Formula & Space group & System & Functional & Remark & Result \\
\hline
gas-phase dissociative electron attachment e⁻ + Ni(acac)2 → Ni(acac) + acac⁻ & - & acac: acetylacetonato & ωB97M-V//ωB97X-D3(BJ) & not checked against measurements; a ground state's spin is unsure; spin-contaminated & thermochemical threshold energy at 0 K 1.03 eV \\
a 5-layer stack of WS2 in AbA BaB CbC BcB CbC stacking & - & sites lettered from the bottom, anions in capitals & r2SCAN+rVV10 & not checked against measurements & conduction band minimum relative to the vacuum above (at 0.53 of the way from Γ to K) -4.078 eV; share of the conduction band minimum on layer 1 from the bottom 4 %; share of the conduction band minimum on layer 2 from the bottom 13 %; share of the conduction band minimum on layer 3 from the bottom 33 %; share of the conduction band minimum on layer 4 from the bottom 36 %; share of the conduction band minimum on layer 5 from the bottom 14 % \\
splitting of the Si–O linkage of Si(OSiH3)2(NH2)-OSiH3 (a molecular model of silicon oxynitride) by a molecule of HF in aqueous media & - & 3 additional explicit water molecules, 1 M etchant, associative mechanism & LC-ωPBE-D3(BJ)/SMD//B3LYP-D4 & this method missed its lab check & Gibbs energy of the reactant complex relative to the separated reactants (25 °C) 17.4 kJ/mol; Gibbs energy of the first transition state relative to the separated reactants (Si-F forms, 25 °C) 31.4 kJ/mol; Gibbs energy of the first intermediate relative to the separated reactants (adduct, 25 °C) -25.1 kJ/mol; Gibbs energy of the second transition state relative to the separated reactants (Si-O forms, 25 °C) -0.8 kJ/mol; Gibbs energy of the second intermediate relative to the separated reactants (adduct, 25 °C) -14.5 kJ/mol; Gibbs energy of the third transition state relative to the separated reactants (3 H transfers, 25 °C) 16.2 kJ/mol \\
Ruddlesden–Popper (RP) compound Ca2HfO4 & - & (001) epilayer with 0% biaxial strain, Pbca structure & r2SCAN+rVV10 & not checked against measurements & mean bond length of Ca 2.353 Å; shortest bond of Ca 2.241 Å; effective coordination number of Ca 5.1; largest displacement of Ca from its ideal site 0.33 Å; mean bond length of Hf 2.083 Å; shortest bond of Hf 2.072 Å \\
Si & - & Ag(Si), spin magnetic moments of 2 and 1 μB in charge states +1 and 0, respectively & HISS & the spin is unsure; such values missed their lab check & emission width at 0 K (electron capture at charge +1) 0.10 eV; emission width at 0 K (hole capture at charge 0) 0.10 eV \\
gas-phase dissociation SbCl2(NMe2)⁻ → SbCl(NMe2) + Cl⁻ & - & - & ωB97M-V//ωB97X-D3(BJ) & not checked against measurements & dissociation energy at 0 K 1.38 eV \\
baddeleyite-type HfO2 & - & (C(O)–Ca(Hf)) defect complex, charge +2, at a 3-fold site of O, C1 symmetry, local vibrational mode: the highest of 2, mainly a stretch of O-C & RPBE at r2SCAN's lattice & its lab check passed, but had no case like this & harmonic wavenumber 1273 cm-1 \\
AlCl3/m-ZrO2(-111) (clean surface) & - & adsorbed without dissociation, 0.75/nm² & r2SCAN+rVV10 & not checked against measurements; at best metastable, as a reacted form is lower in r2SCAN+rVV10 & adsorption energy (against half a free Al2Cl6 molecule) -2.79 eV \\
Ni at the (11-22)[1-100] symmetric tilt grain boundary in hcp Ru & - & on Ru sites, solute coverage 4.23 atoms/nm² & DFT-r2SCAN & - & shortest Ni-Ru distance 2.48 Å; Bader charge of the Ni solute 0.01 e; expansion normal to the boundary, relative to the clean one -0.07 Å \\
RhCl3 + SiCl3 → RhCl2 + SiCl4 TS (abstraction, gas phase) & - & doublet PES & ωB97X-D3(BJ) & - & magnitude of the imaginary frequency 176 cm-1; Rh-Si distance (additional bond between the two reactants) 2.97 Å; Rh-Si Mayer bond order (additional bond between the two reactants) 0.17; Rh-Cl distance (additional bond between the two reactants) 2.74 Å; Rh-Cl Mayer bond order (additional bond between the two reactants) 0.27; total Hirshfeld charge on the first reactant's atoms -0.08 e \\
initially bare Cu(111), after adding 9.1 Cl per nm² & - & one impact of a neutral 25 eV Ar atom, incident along the normal, aimed at a point 0.1 Å from the middle of the widest gap between the top atoms, on a line that passes 0.09 Å from Cu 0.5 Å below the top and 1.39 Å from Cu 2.5 Å below the top, slab at 0 K, at the moment of the greatest force on the projectile & r2SCAN+rVV10 on r2SCAN geometries & not checked against measurements; one trajectory, not a mean & potential energy (relative to the slab at rest and the projectile far away) 16.14 eV \\
Al3Sc & Pm-3m, No. 221 & (211)-oriented surface, outer planes as cut: AlSc/Al2/AlSc/Al2 at depths of 0.0/0.8/1.7/2.5 Å & RPBE//rev-vdW-DF2 & not checked against measurements & surface energy (at mid-range chemical potentials) 1.28 J/m2 \\
MoOCl4* on the Si-terminated hexagonal MoSi2(10-11) surface & - & - & r2SCAN+rVV10//rev-vdW-DF2 & the same calculation in rev-vdW-DF2 missed its lab check & adsorption energy (negative if bound) -3.83 eV; formation energy (against Mo(s), HCl(g), H2O(g) and H2(g)) -4.52 eV \\
dipolar dissociation (DD) channel e⁻ + HfCl2(OH)2 → Cl⁻ + [HfCl(OH)2]⁺ + e⁻ (gas phase) & - & - & B2GP-PLYP-D3(BJ)//ωB97X-D3(BJ) & not checked against measurements & thermochemical threshold energy at 0 K 8.71 eV \\
wurtzite-type Al0.67Sc0.33N with calcium substituted on 8.33% and silicon on 8.33% of the cation sites & - & σ = 0, single SQS configuration, Al24Sc16Si4Ca4N48 & DFT-r2SCAN & the same calculation in HSE06 missed its lab check & computed band gap (counting any defect levels) 2.56 eV \\
the gas-phase dissociative ionization e⁻ + BH(NEt2) → BH + NEt2⁺ (rearranged) + 2 e⁻ & - & - & CCSD(T)//ωB97X-D3(BJ) & not checked against measurements & thermochemical threshold energy at 0 K 9.61 eV \\